{"compound": "gaseous NiCl2(C2H4)", "method": "ωB97M(2)//PBE0-D3(BJ)", "energy of the broken-symmetry singlet relative to the triplet [kJ/mol]": 3.8}
{"compound": "gaseous PtCl4", "method": "PBE0-D3(BJ)", "energy of the broken-symmetry singlet relative to the triplet [kJ/mol]": 9.1}
{"compound": "gaseous NiHF", "method": "ωB97M(2)//PBE0-D3(BJ)", "energy of the broken-symmetry singlet relative to the triplet [kJ/mol]": 47.7}
{"compound": "gaseous Ru(dmae)2", "system": "dmae: 2-dimethylaminoethoxo", "method": "ωB97M-V//PBE0-D3(BJ)", "remark": "a ground state's spin is unsure", "energy of the broken-symmetry singlet relative to the triplet [kJ/mol]": 8.8}
{"compound": "gaseous RhF", "method": "ωB97M(2)//PBE0-D3(BJ)", "remark": "spin-orbit coupling is treated only roughly; the program warned about an electronic state", "energy of the broken-symmetry singlet relative to the triplet [kJ/mol]": 18.4}
{"compound": "gaseous IrCl", "method": "ωB97M(2)//PBE0-D3(BJ)", "remark": "spin-orbit coupling is treated only roughly", "energy of the broken-symmetry singlet relative to the triplet [kJ/mol]": 32.3}
{"compound": "gaseous WHCl3", "method": "PBE0-D3(BJ)", "energy of the broken-symmetry singlet relative to the triplet [kJ/mol]": 34.6}
{"compound": "gaseous IrBr", "method": "r²SCAN-D4//PBE0-D3(BJ)", "remark": "spin-orbit coupling is treated only roughly", "energy of the broken-symmetry singlet relative to the triplet [kJ/mol]": 35.5}